Computed values

compound, system, method, remark, "ΔE_B(Ga 1s, initial state) with respect to the pristine-film Ga average [eV]", initial-state chemical shift of the Ga 1s XPS binding energy from the same atom's defect-free value [eV]
amorphous In-Ga-Zn oxide (In:Ga:Zn = 2:1:1), "Ga atom (bonded to 4 O; to 5 O without the defect; 2.95 Å from the defect) at an O vacancy holding one H (charge +1; as H on metal; the missing O was bonded to 1 In, 2 Ga and 1 Zn; nearest metals Ga at 1.8 Å, Zn at 1.8 Å, In at 2.2 Å, Ga at 2.9 Å and In at 3.7 Å)", r2SCAN meta-GGA, "not checked against measurements; a learned potential made the glass; without the cell's charged background, about 0.2 eV higher per unit of positive charge; with the core hole its sign may differ", -0.02, -0.33
amorphous oxide of In and Ga in the atomic ratio 2:1, "Ga atom (with a share of the trapped electrons; neighbours O at 1.90, 1.91 and 1.92 Å; nearest metal Ga at 2.55 Å; 1.57 Å from the defect) at an O vacancy (charge 0; the missing O was bonded to 2 In and 2 Ga; nearest metals Ga at 1.6 Å, Ga at 1.7 Å, In at 2.6 Å, In at 2.8 Å and Ga at 3.4 Å)", r2SCAN meta-GGA, not checked against measurements; a learned potential made the glass; includes a lasting rearrangement of the glass; with the core hole its sign may differ, 0.48, 0.20
amorphous oxide with a metal composition of In:Ga:Zn = 1:3:6, "Ga atom (bonded to 4 O; 3.30 Å from the defect) at interstitial H (charge -1; as a hydroxyl; nearest metals Ga at 2.5 Å, Zn at 2.7 Å, Ga at 2.8 Å, Zn at 2.9 Å and In at 2.9 Å)", r2SCAN meta-GGA, "not checked against measurements; a learned potential made the glass; metals trap two of the electrons, and in HSE06 such forms are almost never as stable as charge +1; includes a lasting rearrangement of the glass; without the cell's charged background, about 0.2 eV higher per unit of positive charge; with the core hole its sign may differ", 0.01, 0.23
amorphous In-Ga-Zn oxide (In:Ga:Zn = 1:2:1), "Ga atom (bonded to 4 O; 3.70 Å from the defect) at an O vacancy holding one H (charge -1; as H on metal; the missing O was bonded to 1 In, 1 Ga and 1 Zn; nearest metals In at 1.6 Å, Zn at 1.9 Å, Ga at 2.1 Å, Ga at 3.1 Å and Ga at 3.3 Å)", r2SCAN meta-GGA, "not checked against measurements; a learned potential made the glass; it may ionize in a larger cell; metals trap two of the electrons, and in HSE06 such forms are almost never as stable as charge +1; includes a lasting rearrangement of the glass; without the cell's charged background, about 0.2 eV higher per unit of positive charge; with the core hole its sign may differ", 0.10, 0.00
amorphous Ga2O3, "Ga atom (bonded to 4 O; to 5 O without the defect; 2.10 Å from the defect) at an O vacancy (charge +2; the missing O was bonded to 3 Ga; nearest metals Ga at 1.6 Å, Ga at 2.0 Å, Ga at 2.1 Å, Ga at 3.6 Å and Ga at 3.6 Å)", r2SCAN meta-GGA, "not checked against measurements; a learned potential made the glass; includes a lasting rearrangement of the glass; without the cell's charged background, about 0.2 eV higher per unit of positive charge; with the core hole its sign may differ", 0.10, -0.05
amorphous oxide with a metal composition of In:Ga:Zn = 1:4:1, "Ga atom (bonded to 4 O; 2.33 Å from the defect) at interstitial H (charge -1; as a hydroxyl; nearest metals Ga at 2.3 Å, Zn at 2.6 Å, Ga at 2.6 Å, In at 2.8 Å and Zn at 2.9 Å)", r2SCAN meta-GGA, "not checked against measurements; a learned potential made the glass; metals trap two of the electrons, and in HSE06 such forms are almost never as stable as charge +1; includes a lasting rearrangement of the glass; without the cell's charged background, about 0.2 eV higher per unit of positive charge; with the core hole its sign may differ", 0.53, 0.21
amorphous In-Ga-Zn oxide (In:Ga:Zn = 1:1:4), "Ga atom (neighbours O at 1.83, 1.85 and 1.88 Å; H at 1.63 Å; nearest metal Zn at 2.96 Å; 1.63 Å from the defect) at an O vacancy holding two H (charge +2; as one H on metal and a hydroxyl; the missing O was bonded to 1 In, 1 Ga and 2 Zn; nearest metals Ga at 1.9 Å, Zn at 2.0 Å, In at 2.6 Å, Ga at 3.3 Å and Zn at 3.5 Å)", r2SCAN meta-GGA, "not checked against measurements; a learned potential made the glass; the structure isn't a minimum in HSE06; without the cell's charged background, about 0.2 eV higher per unit of positive charge; with the core hole its sign may differ", 0.64, 0.54
amorphous oxide of Ga and Zn in the atomic ratio 1:1, "Ga atom (bonded to 4 O; 1.73 Å from the defect) at an O vacancy (charge +2; the missing O was bonded to 2 Ga and 1 Zn; nearest metals Ga at 1.7 Å, Ga at 2.0 Å, Zn at 2.3 Å, Ga at 2.6 Å and Ga at 2.7 Å)", r2SCAN meta-GGA, "not checked against measurements; a learned potential made the glass; without the cell's charged background, about 0.2 eV higher per unit of positive charge; with the core hole its sign may differ", 0.58, 0.59
amorphous oxide of In and Ga in the atomic ratio 3:1, "Ga atom (bonded to 4 O; 3.24 Å from the defect) at interstitial H (charge -1; as H on metal; nearest metals Ga at 1.6 Å, Ga at 2.9 Å, In at 2.9 Å, In at 3.0 Å and Ga at 3.2 Å)", r2SCAN meta-GGA, "not checked against measurements; a learned potential made the glass; usually not the lowest form at this charge; without the cell's charged background, about 0.2 eV higher per unit of positive charge; with the core hole its sign may differ", -0.13, -0.01
amorphous oxide of Ga and Zn in the atomic ratio 1:2, "Ga atom (bonded to 4 O; 3.34 Å from the defect) at an O vacancy holding one H (charge +1; as H on metal; the missing O was bonded to 1 Ga and 3 Zn; nearest metals Zn at 1.8 Å, Zn at 1.9 Å, Zn at 2.8 Å, Ga at 3.0 Å and Zn at 3.2 Å)", r2SCAN meta-GGA, "not checked against measurements; a learned potential made the glass; includes a lasting rearrangement of the glass; without the cell's charged background, about 0.2 eV higher per unit of positive charge; with the core hole its sign may differ", -0.04, -0.07
amorphous oxide of Ga and Zn in the atomic ratio 2:1, "Ga atom (bonded to 4 O; 3.94 Å from the defect) at interstitial H (charge +1; as a hydroxyl; nearest metals Ga at 2.3 Å, Ga at 2.4 Å, Ga at 2.6 Å, Ga at 3.3 Å and Ga at 3.3 Å)", r2SCAN meta-GGA, "not checked against measurements; a learned potential made the glass; without the cell's charged background, about 0.2 eV higher per unit of positive charge; with the core hole its sign may differ", 0.11, -0.04
amorphous In-Ga-Zn oxide (In:Ga:Zn = 2:3:1), "Ga atom (bonded to 4 O; 3.37 Å from the defect) at an O vacancy with one H 3.0 Å away (charge -1; as H on metal; the missing O was bonded to 2 Ga and 1 Zn; the metals nearest to the vacant site are Zn at 1.8 Å, In at 2.0 Å, In at 2.5 Å, Ga at 3.3 Å and Ga at 3.5 Å)", r2SCAN meta-GGA, "not checked against measurements; a learned potential made the glass; metals trap two of the electrons, and in HSE06 such forms are almost never as stable as charge +1; includes a lasting rearrangement of the glass; without the cell's charged background, about 0.2 eV higher per unit of positive charge; with the core hole its sign may differ", 0.39, 0.12
amorphous Ga-Zn oxide (Ga:Zn = 5:1), "Ga atom (with a share of the trapped electrons; neighbours O at 1.87, 1.87 and 1.94 Å; nearest metal Ga at 2.39 Å; 1.63 Å from the defect) at an O vacancy with one H 2.2 Å away (charge -1; as H on metal; the missing O was bonded to 2 Ga and 1 Zn; the metals nearest to the vacant site are Ga at 1.6 Å, Ga at 1.7 Å, Zn at 2.4 Å, Ga at 3.0 Å and Ga at 3.1 Å)", r2SCAN meta-GGA, "not checked against measurements; a learned potential made the glass; metals trap two of the electrons; without the cell's charged background, about 0.2 eV higher per unit of positive charge; with the core hole its sign may differ", 0.10, -0.04
amorphous oxide of Ga and Zn in the atomic ratio 1:5, "Ga atom (bonded to 4 O; 3.88 Å from the defect) at interstitial H (charge -1; as a hydroxyl; nearest metals Zn at 2.3 Å, Zn at 2.5 Å, Zn at 2.8 Å, Zn at 3.0 Å and Zn at 3.4 Å)", r2SCAN meta-GGA, "not checked against measurements; a learned potential made the glass; metals trap two of the electrons, and in HSE06 such forms are almost never as stable as charge +1; includes a lasting rearrangement of the glass; without the cell's charged background, about 0.2 eV higher per unit of positive charge; with the core hole its sign may differ", -0.13, -0.22
amorphous oxide of In and Ga in the atomic ratio 1:5, "Ga atom (bonded to 5 O; 3.05 Å from the defect) at an O vacancy (charge +2; the missing O was bonded to 4 Ga; nearest metals Ga at 2.2 Å, Ga at 2.3 Å, Ga at 3.1 Å, Ga at 3.1 Å and Ga at 3.1 Å)", r2SCAN meta-GGA, "not checked against measurements; a learned potential made the glass; includes a lasting rearrangement of the glass; without the cell's charged background, about 0.2 eV higher per unit of positive charge; with the core hole its sign may differ", 0.06, 0.37
amorphous oxide of In and Ga in the atomic ratio 1:1, "Ga atom (bonded to 4 O; 1.79 Å from the defect) at an O vacancy (charge +2; the missing O was bonded to 1 In and 2 Ga; nearest metals Ga at 1.7 Å, Ga at 1.8 Å, In at 2.1 Å, Ga at 2.9 Å and Ga at 3.2 Å)", r2SCAN meta-GGA, "not checked against measurements; a learned potential made the glass; includes a lasting rearrangement of the glass; without the cell's charged background, about 0.2 eV higher per unit of positive charge; with the core hole its sign may differ", 0.14, 0.15